Crystal & Case & Method & Length of the new Si-C bond in the product [Å] & Length of the new Cl-Si bond in the product [Å] \\
\hline
otherwise hydrogen-terminated 4H-SiC(0001) surface with steps one bilayer high & reaction SiH2Cl2(g) → SiH2Cl* + Cl* (dissociative adsorption; SiH2Cl goes to the C atom and Cl to the Si atom) at an atom of a step's edge and a top atom bonded to it (bare C and bare Si), surface cell area 2.62 nm² & r2SCAN+rVV10 & 1.91 & 2.08 \\